DFT results

Task: estimate the WC result for Sn2ZrTiO6 [P4/mmm].
Answer: min. optical phonon freq. at Γ (imag. as negative) -209.6 cm^-1

Task: estimate the PBEsol result for orthorhombic In$_{2}$GaP$_{3}$ [Imm2].
Answer: min. optical phonon freq. at Γ (imag. as negative) 64.86 cm^-1